SrNbO2N [P4_2/mcm] was studied in r²SCAN shifted to the HSE06 gap, where its theoretical onset–gap separation (E_onset − E_gap) equals 0.09 eV, its direct absorption edge (α = 10 μm⁻¹) equals 2.23 eV, its direct optical absorption coefficient α at λ = 589 nm equals 4.5 per μm and its theoretical maximum power conversion efficiency of a 0.5 μm thick solar cell from direct absorption equals 30.5 %.
TaIBr3 [Immm] was studied in r²SCAN+rVV10 shifted to the HSE06 gap, where its theoretical onset–gap separation (E_onset − E_gap) equals 0.07 eV, its direct absorption edge (α = 10 μm⁻¹) equals 2.60 eV, its direct optical absorption coefficient α at λ = 589 nm equals 0.36 per μm and its theoretical maximum power conversion efficiency of a 0.5 μm thick solar cell from direct absorption equals 18.1 %.
MgMn2SnO6 [R3] was studied in r²SCAN+U shifted to the HSE06 gap, where its theoretical onset–gap separation (E_onset − E_gap) equals 0.14 eV, its direct absorption edge (α = 10 μm⁻¹) equals 1.91 eV, its direct optical absorption coefficient α at λ = 589 nm equals 40 per μm and its theoretical maximum power conversion efficiency of a 0.5 μm thick solar cell from direct absorption equals 24.8 %.
Within r²SCAN+U shifted to the HSE06 gap, Cu3Co3Te2O16 [P1] is found to have a theoretical onset–gap separation (E_onset − E_gap) of 0.05 eV, a direct absorption edge (α = 10 μm⁻¹) of 1.63 eV, a direct optical absorption coefficient α at λ = 589 nm of 23 per μm and a theoretical maximum power conversion efficiency of a 0.5 μm thick solar cell from direct absorption of 29.6 %.
BaAg2SiTe3Se [Cm] was studied in r²SCAN+rVV10 shifted to the HSE06 gap, where its theoretical onset–gap separation (E_onset − E_gap) equals 1.15 eV, its direct absorption edge (α = 10 μm⁻¹) equals 2.69 eV, its direct optical absorption coefficient α at λ = 589 nm equals 1.0 per μm and its theoretical maximum power conversion efficiency of a 0.5 μm thick solar cell from direct absorption equals 10.2 %.
TlPuBr5 [C2/c] was studied in r²SCAN+rVV10 shifted to the HSE06 gap, where its theoretical onset–gap separation (E_onset − E_gap) equals 0.17 eV, its direct absorption edge (α = 10 μm⁻¹) equals 2.31 eV, its direct optical absorption coefficient α at λ = 589 nm equals 4.8 per μm and its theoretical maximum power conversion efficiency of a 0.5 μm thick solar cell from direct absorption equals 23.7 %.
Within r²SCAN+U shifted to the HSE06 gap, AgVF5 [C2/c] is found to have a theoretical onset–gap separation (E_onset − E_gap) of 0.32 eV, a direct absorption edge (α = 10 μm⁻¹) of 3.14 eV, a direct optical absorption coefficient α at λ = 589 nm of 0.00 per μm and a theoretical maximum power conversion efficiency of a 0.5 μm thick solar cell from direct absorption of 7.9 %.
Within r²SCAN+rVV10 shifted to the HSE06 gap, As2SeS2 [P2_1/c] is found to have a theoretical onset–gap separation (E_onset − E_gap) of 0.62 eV, a direct absorption edge (α = 10 μm⁻¹) of 2.84 eV, a direct optical absorption coefficient α at λ = 589 nm of 0.086 per μm and a theoretical maximum power conversion efficiency of a 0.5 μm thick solar cell from direct absorption of 11.1 %.